Calculated properties

| compound | system | method | remark | 0/-1 thermodynamic transition level with respect to the VBM of bixbyite In2O3 [eV] |
|---|---|---|---|---|
| V_O + N near the interface of a-Al2O3 on bixbyite In2O3(001) | 1.2 Å into the amorphous Al2O3 from interface 1 | r²SCAN | one site in one model; one charge is only metastable; the same calculation in HSE06 missed its lab check | 1.79 |